Relaxed structures from a DFT study of these cases:
- a Si dangling bond (backed by three C) with added OH near the interface of Al2O3 on 4H-SiC(0001)
- a Si dangling bond (backed by three C) near the interface of Al2O3 on 4H-SiC(0001)

They can include metastable forms and reference structures, such as a clean host or a free molecule. Learned potentials proposed many of the starting structures, and made any amorphous part.

A periodic cell (Al50C75H4O82Si75), relaxed in r2SCAN:
286
Lattice="11.0974 0 0 -0.4268 11.0892 0 0.2194 0.2714 24.2736" pbc="T T T"
C 8.167 0.78 0.121
C 10.318 3.065 0.217
C 7.306 3.732 0.207
C 4.272 4.423 0.171
C 6.475 6.64 0.22
C 0.428 8.192 0.203
C 5.575 9.612 0.178
C 0.048 0.073 0.291
C 5.165 1.501 0.31
C 3.421 7.499 0.279
C 8.666 8.897 0.259
C 2.578 10.462 0.282
C 2.204 2.321 0.374
C 1.284 5.223 0.378
C 9.451 5.964 0.422
Si 6.474 0.249 0.801
Si 8.597 2.505 0.786
Si 5.599 3.255 0.836
Si 4.731 6.174 0.762
Si 6.881 8.384 0.788
Si 0.449 1.824 0.878
Si 7.721 5.434 0.897
Si 1.694 7.003 0.866
Si 3.914 9.193 0.9
Si 0.864 9.881 0.881
Si 8.989 10.666 0.852
Si 3.482 1.057 0.978
Si 2.629 4.041 0.999
Si 10.696 4.726 1.049
Si 9.905 7.684 0.983
C 6.46 0.281 2.721
C 8.591 2.507 2.72
C 5.595 3.255 2.744
C 4.728 6.211 2.704
C 6.897 8.423 2.711
C 3.466 1.044 2.823
C 0.483 1.789 2.773
C 2.611 4.011 2.844
C 7.724 5.457 2.784
C 1.743 6.954 2.773
C 9.873 7.692 2.838
C 3.883 9.19 2.775
C 0.907 9.91 2.773
C 9.014 10.652 2.752
C 10.71 4.727 2.879
Si 1.749 0.543 3.412
Si 9.86 1.288 3.388
Si 6.883 2.013 3.359
Si 3.906 2.775 3.43
Si 8.988 4.221 3.427
Si 6.01 4.982 3.385
Si 3.04 5.746 3.413
Si 8.152 7.19 3.404
Si 5.178 7.933 3.357
Si 2.18 8.677 3.409
Si 10.291 9.426 3.414
Si 7.307 10.147 3.374
Si 4.336 10.896 3.41
Si 0.903 3.497 3.454
Si 0.053 6.466 3.456
C 1.755 0.542 5.301
C 9.863 1.288 5.288
C 6.873 2.016 5.268
C 3.896 2.765 5.314
C 0.906 3.497 5.329
C 9 4.233 5.313
C 6.015 4.984 5.286
C 3.04 5.73 5.307
C 0.053 6.463 5.33
C 8.153 7.197 5.298
C 5.172 7.935 5.27
C 2.185 8.675 5.303
C 10.293 9.426 5.303
C 7.303 10.148 5.277
C 4.321 10.893 5.299
Si 6.454 0.291 5.913
Si 3.465 1.035 5.923
Si 0.475 1.769 5.927
Si 8.57 2.508 5.916
Si 5.607 3.257 5.918
Si 2.616 4 5.934
Si 10.715 4.734 5.934
Si 7.724 5.474 5.923
Si 4.747 6.218 5.926
Si 1.76 6.954 5.944
Si 9.861 7.698 5.928
Si 6.873 8.428 5.92
Si 3.894 9.166 5.923
Si 0.906 9.905 5.928
Si 9.005 10.651 5.915
C 6.445 0.288 7.802
C 3.463 1.036 7.807
C 0.478 1.767 7.808
C 8.563 2.508 7.8
C 5.609 3.261 7.806
C 2.616 3.996 7.82
C 10.718 4.735 7.811
C 7.736 5.479 7.808
C 4.748 6.216 7.819
C 1.76 6.944 7.829
C 9.864 7.7 7.807
C 6.87 8.426 7.811
C 3.889 9.167 7.82
C 0.909 9.896 7.812
C 9.002 10.65 7.8
Si 8.14 0.781 8.442
Si 5.175 1.532 8.428
Si 2.192 2.269 8.438
Si 10.273 3.003 8.399
Si 4.327 4.488 8.443
Si 9.441 5.98 8.445
Si 8.575 8.924 8.443
Si 10.719 11.118 8.422
Si 7.311 3.768 8.453
Si 1.33 5.218 8.454
Si 6.46 6.699 8.463
Si 3.466 7.443 8.461
Si 0.474 8.171 8.454
Si 5.596 9.653 8.465
Si 2.61 10.406 8.454
C 8.12 0.776 10.344
C 5.171 1.545 10.3
C 10.259 2.991 10.255
C 4.325 4.479 10.34
C 9.463 5.994 10.326
C 0.482 8.161 10.35
C 8.571 8.928 10.322
C 10.721 11.105 10.306
C 2.183 2.272 10.355
C 7.322 3.787 10.371
C 1.329 5.202 10.361
C 6.47 6.688 10.355
C 3.456 7.436 10.362
C 5.586 9.644 10.373
C 2.609 10.419 10.361
Si 0.441 1.754 10.805
Si 8.561 2.501 10.893
Si 5.622 3.258 10.927
Si 10.694 4.71 10.92
Si 8.994 10.643 10.925
Si 6.401 0.287 10.985
Si 3.48 1.062 10.966
Si 2.62 3.998 10.95
Si 7.795 5.524 11.04
Si 4.762 6.21 10.957
Si 1.749 6.917 10.974
Si 9.858 7.721 10.974
Si 6.875 8.41 11.008
Si 3.876 9.16 10.97
Si 0.906 9.881 10.957
H 4.729 6.179 12.449
O 0.269 1.765 12.451
O 10.62 4.536 12.511
O 6.171 0.336 12.611
O 3.624 1.166 12.644
O 8.482 2.467 12.562
O 5.621 3.196 12.599
O 2.765 4.019 12.634
O 1.817 6.868 12.639
O 9.749 7.892 12.626
O 6.917 8.256 12.604
O 3.747 9.257 12.622
O 0.882 9.697 12.602
O 9.084 10.713 12.557
H 0.167 2.701 12.728
O 8.06 5.661 12.678
Al 4.242 10.837 13.485
Al 4.021 2.918 13.566
Al 8.127 7.431 13.584
Al 9.66 1.138 13.695
Al 9.312 4.21 13.68
Al 1.992 8.501 13.685
Al 10.148 9.469 13.707
Al 6.933 2.38 13.766
Al 2.536 5.439 13.943
O 10.237 2.752 14.347
O 10.462 11.139 14.466
O 7.992 1.05 14.573
O 5.14 1.964 14.639
O 7.704 3.818 14.598
O 8.698 8.901 14.63
O 2.71 10.173 14.606
O 3.923 4.409 14.733
O 2.868 7.104 14.731
O 0.461 8.767 14.777
O 2.016 1.726 14.939
Al 1.088 11.101 14.881
O 1.242 4.594 14.988
O 9.726 5.388 15.012
O 5.161 10.479 15.136
Al 0.691 2.848 15.168
O 7.546 6.851 15.245
Al 7.883 5.176 15.744
Al 6.717 11.203 15.751
Al 0.093 5.554 15.979
Al 3.833 9.63 16.067
Al 4.753 1.388 16.249
Al 8.132 8.397 16.231
Al 4.432 4.412 16.422
Al 2.838 7.18 16.491
O 0.973 6.918 16.646
Al 0.369 8.643 16.604
O 0.595 10.675 16.627
O 10.989 2.399 16.732
O 6.226 4.412 16.767
O 4.537 8.011 16.822
O 6.417 1.399 16.88
O 2.322 8.9 16.851
O 7.369 10.032 16.894
O 3.484 11.134 17.033
O 4.062 2.788 17.141
O 9.697 8.47 17.159
O 8.879 5.075 17.299
O 3.245 5.549 17.267
Al 0.241 0.919 17.581
O 0.314 4.742 17.636
Al 6.848 2.962 17.689
O 7.293 7.453 17.726
Al 10.028 3.585 17.787
Al 1.937 10.449 17.86
O 8.522 2.637 18.096
Al 5.627 7.784 18.206
O 1.849 1.097 18.394
Al 1.858 5.189 18.404
Al 8.647 6.481 18.358
Al 3.276 2.126 18.577
O 0.581 9.076 18.624
O 9.657 11.24 18.569
Al 7.124 10.322 18.68
O 5.547 9.487 18.887
Al 9.9 9.07 18.987
O 2.361 3.568 19.187
O 10.594 2.665 19.296
Al 9.143 1.48 19.417
O 6.157 3.463 19.355
O 9.826 7.237 19.423
O 2.703 9.998 19.356
O 4.599 1.194 19.475
O 5.361 6.46 19.513
O 7.362 0.818 19.558
O 8.185 9.304 19.611
O 1.688 6.446 19.681
Al 4.313 10.477 19.671
O 8.14 5.502 19.758
Al 1.782 8.422 19.832
Al 6.477 5.117 19.939
Al 1.007 2.848 20.119
Al 5.922 2.047 20.449
O 3.38 8.126 20.609
Al 9.437 6.283 20.923
O 1.512 1.371 21.042
O 10.204 9.692 20.951
Al 4.428 6.889 21.057
O 9.612 1.151 21.213
O 0.694 4.191 21.196
Al 1.511 5.822 21.43
Al 8.512 9.183 21.407
O 4.515 10.328 21.435
Al 11.153 0.259 21.486
O 1.367 9.093 21.518
O 4.423 2.556 21.602
O 3.425 5.47 21.599
O 11.024 6.846 21.736
O 8.281 7.391 21.707
O 7.205 2.338 21.79
O 6.449 5.144 21.778
O 5.729 7.877 21.853
O 9.254 4.688 22.014
Al 3.026 9.332 22.038
O 7.265 10.356 21.969
Al 2.983 1.44 22.122
Al 8.255 0.937 22.385
Al 7.66 3.954 22.515
Al -0.008 8.527 22.524
Al 5.751 9.594 22.487
Al 3.937 4.062 22.613
Al 6.885 6.782 22.566
Al 10.849 4.204 22.734
O 2.757 10.96 23.032
O 0.393 0.333 23.14
O 3.519 8.042 23.125
O 9.36 9.142 23.117
O 2.601 2.816 23.173
O 1.232 5.26 23.223
H 5.359 1.764 23.49
H 9.723 6.284 23.608

A periodic cell (Al50C75H4O82Si75), relaxed in HSE06:
286
Lattice="11.0974 0 0 -0.4268 11.0892 0 0.2194 0.2714 24.2736" pbc="T T T"
C 8.165 0.786 0.127
C 10.317 3.074 0.223
C 7.304 3.737 0.214
C 4.273 4.429 0.181
C 6.475 6.646 0.227
C 0.426 8.199 0.208
C 5.575 9.617 0.187
C 0.046 0.078 0.289
C 5.165 1.508 0.32
C 3.42 7.509 0.282
C 8.666 8.902 0.255
C 2.578 10.471 0.274
C 2.206 2.328 0.372
C 1.282 5.229 0.371
C 9.451 5.969 0.429
Si 6.474 0.254 0.809
Si 8.597 2.511 0.792
Si 5.598 3.261 0.846
Si 4.729 6.182 0.771
Si 6.883 8.391 0.796
Si 0.45 1.83 0.88
Si 7.722 5.439 0.905
Si 1.693 7.008 0.87
Si 3.91 9.202 0.908
Si 0.865 9.889 0.886
Si 8.99 10.67 0.857
Si 3.481 1.063 0.986
Si 2.627 4.047 1.003
Si 9.904 7.691 0.989
Si 10.697 4.731 1.056
C 6.46 0.287 2.726
C 8.591 2.512 2.723
C 4.728 6.216 2.708
C 6.898 8.428 2.716
C 3.466 1.049 2.829
C 0.483 1.793 2.775
C 5.595 3.261 2.751
C 2.61 4.017 2.848
C 7.724 5.462 2.789
C 1.743 6.959 2.775
C 9.873 7.697 2.843
C 3.883 9.197 2.781
C 0.907 9.915 2.776
C 9.014 10.657 2.755
C 10.71 4.733 2.885
Si 1.749 0.548 3.414
Si 9.861 1.293 3.389
Si 6.883 2.018 3.362
Si 3.905 2.781 3.433
Si 8.988 4.225 3.429
Si 6.01 4.988 3.388
Si 3.039 5.752 3.415
Si 8.152 7.195 3.406
Si 5.178 7.939 3.359
Si 2.18 8.682 3.411
Si 10.292 9.432 3.416
Si 7.308 10.152 3.376
Si 4.337 10.902 3.414
Si 0.903 3.502 3.456
Si 0.054 6.472 3.458
C 1.755 0.546 5.301
C 9.864 1.292 5.287
C 6.874 2.02 5.268
C 3.897 2.77 5.314
C 0.907 3.502 5.33
C 9.001 4.237 5.313
C 6.015 4.989 5.287
C 3.04 5.735 5.307
C 0.054 6.468 5.33
C 8.153 7.202 5.298
C 5.172 7.94 5.269
C 2.185 8.679 5.303
C 10.294 9.431 5.303
C 7.303 10.153 5.276
C 4.322 10.898 5.3
Si 6.455 0.296 5.912
Si 3.465 1.04 5.921
Si 0.476 1.773 5.925
Si 8.57 2.512 5.914
Si 5.608 3.262 5.915
Si 2.616 4.005 5.932
Si 10.716 4.739 5.931
Si 7.725 5.478 5.92
Si 4.747 6.223 5.924
Si 1.761 6.958 5.942
Si 9.862 7.703 5.925
Si 6.873 8.432 5.917
Si 3.895 9.171 5.921
Si 0.906 9.909 5.926
Si 9.006 10.656 5.912
C 6.445 0.291 7.798
C 3.464 1.041 7.803
C 0.479 1.771 7.806
C 8.563 2.512 7.796
C 5.611 3.265 7.803
C 2.617 4 7.817
C 10.719 4.74 7.807
C 7.737 5.483 7.803
C 4.749 6.221 7.814
C 1.761 6.948 7.825
C 9.864 7.704 7.802
C 6.87 8.431 7.805
C 3.889 9.172 7.816
C 0.911 9.9 7.808
C 9.003 10.654 7.796
Si 8.14 0.785 8.437
Si 5.176 1.536 8.421
Si 2.193 2.274 8.435
Si 10.273 3.007 8.391
Si 7.313 3.773 8.447
Si 4.328 4.492 8.436
Si 9.442 5.984 8.439
Si 0.474 8.175 8.448
Si 8.576 8.928 8.436
Si 2.611 10.411 8.449
Si 10.719 11.122 8.416
Si 1.331 5.222 8.45
Si 6.462 6.703 8.455
Si 3.466 7.448 8.455
Si 5.596 9.657 8.459
C 10.258 2.994 10.244
C 8.118 0.779 10.337
C 5.172 1.549 10.292
C 2.184 2.277 10.35
C 4.329 4.482 10.33
C 9.466 5.998 10.318
C 6.472 6.691 10.343
C 0.483 8.164 10.341
C 8.572 8.932 10.312
C 10.723 11.107 10.297
C 7.325 3.793 10.362
C 1.329 5.205 10.356
C 3.456 7.441 10.352
C 5.586 9.645 10.363
C 2.61 10.425 10.354
Si 0.44 1.758 10.794
Si 8.561 2.504 10.884
Si 5.626 3.262 10.914
Si 2.625 4.003 10.942
Si 10.692 4.71 10.909
Si 4.764 6.214 10.942
Si 0.907 9.883 10.947
Si 8.995 10.647 10.913
Si 6.398 0.288 10.976
Si 3.483 1.069 10.959
Si 7.798 5.531 11.031
Si 1.751 6.921 10.966
Si 9.859 7.726 10.962
Si 6.878 8.411 10.995
Si 3.875 9.165 10.959
O 0.257 1.772 12.435
H 4.735 6.186 12.432
O 10.613 4.524 12.498
O 9.084 10.714 12.543
O 6.161 0.329 12.598
O 3.631 1.177 12.636
O 8.48 2.469 12.552
O 5.632 3.199 12.585
O 2.78 4.027 12.624
O 1.821 6.875 12.628
O 9.749 7.899 12.612
O 6.921 8.253 12.59
O 3.743 9.263 12.609
O 0.882 9.694 12.589
H 0.141 2.705 12.709
O 8.061 5.671 12.665
Al 4.044 2.931 13.548
Al 4.234 10.84 13.472
Al 8.128 7.43 13.57
Al 9.656 1.132 13.682
Al 9.317 4.195 13.673
Al 1.994 8.504 13.671
Al 10.143 9.47 13.691
Al 6.937 2.386 13.761
Al 2.537 5.429 13.942
O 10.234 2.738 14.34
O 10.449 11.131 14.456
O 7.984 1.05 14.56
O 5.148 1.981 14.634
O 7.71 3.823 14.587
O 8.702 8.894 14.62
O 2.712 10.164 14.597
O 3.924 4.406 14.728
O 2.862 7.095 14.721
O 0.469 8.796 14.769
Al 1.07 11.067 14.885
O 1.992 1.689 14.951
O 1.243 4.573 14.98
O 9.735 5.364 15.012
O 5.143 10.506 15.14
Al 0.686 2.823 15.163
O 7.566 6.847 15.239
Al 7.911 5.175 15.733
Al 6.712 11.211 15.747
Al 0.102 5.533 15.976
Al 3.819 9.634 16.063
Al 4.755 1.376 16.235
Al 8.138 8.397 16.223
Al 4.432 4.397 16.417
Al 2.831 7.176 16.479
O 0.964 6.915 16.622
Al 0.367 8.64 16.596
O 0.58 10.664 16.637
O 10.982 2.395 16.733
O 6.22 4.399 16.766
O 4.525 8.019 16.821
O 2.309 8.895 16.842
O 6.417 1.401 16.877
O 7.366 10.034 16.883
O 3.473 11.133 17.034
O 4.058 2.774 17.135
O 9.698 8.469 17.157
O 8.884 5.08 17.3
O 3.24 5.542 17.259
Al 0.238 0.918 17.587
O 0.321 4.736 17.634
Al 6.846 2.961 17.692
O 7.29 7.458 17.717
Al 10.032 3.581 17.79
Al 1.928 10.436 17.863
O 8.521 2.644 18.105
Al 5.625 7.791 18.199
O 1.844 1.08 18.404
Al 1.865 5.175 18.405
Al 8.64 6.485 18.357
Al 3.273 2.107 18.569
O 0.58 9.069 18.635
O 9.651 11.242 18.569
Al 7.13 10.324 18.674
O 5.552 9.489 18.887
Al 9.898 9.064 18.984
O 2.359 3.551 19.186
O 10.598 2.661 19.298
O 2.713 9.975 19.346
Al 9.142 1.478 19.418
O 6.157 3.467 19.361
O 9.817 7.24 19.422
O 4.596 1.189 19.484
O 5.361 6.465 19.513
O 7.365 0.818 19.553
O 8.191 9.312 19.612
O 1.692 6.432 19.682
Al 4.314 10.471 19.674
O 8.135 5.512 19.758
Al 1.779 8.418 19.843
Al 6.476 5.122 19.943
Al 1.007 2.844 20.128
Al 5.916 2.054 20.453
O 3.366 8.113 20.63
Al 9.429 6.292 20.924
O 10.203 9.692 20.971
O 1.509 1.373 21.061
Al 4.429 6.884 21.058
O 9.607 1.147 21.217
O 0.695 4.186 21.208
Al 1.51 5.817 21.43
Al 8.508 9.189 21.412
O 4.506 10.317 21.439
Al 11.147 0.26 21.5
O 1.366 9.099 21.526
O 4.418 2.554 21.612
O 3.426 5.468 21.608
O 11.023 6.847 21.734
O 8.276 7.399 21.708
O 7.202 2.341 21.791
O 6.45 5.148 21.78
O 5.724 7.87 21.86
O 9.249 4.698 22.016
Al 3.024 9.326 22.048
O 7.256 10.355 21.974
Al 2.983 1.442 22.135
Al 8.247 0.937 22.387
Al 7.659 3.958 22.52
Al -0.015 8.534 22.527
Al 5.742 9.588 22.495
Al 3.939 4.062 22.624
Al 6.885 6.783 22.572
Al 10.843 4.224 22.741
O 2.76 10.963 23.049
O 3.533 8.061 23.148
O 9.347 9.136 23.132
O 0.382 0.32 23.151
O 2.61 2.814 23.193
O 1.228 5.271 23.233
H 5.359 1.774 23.5
H 9.722 6.289 23.614
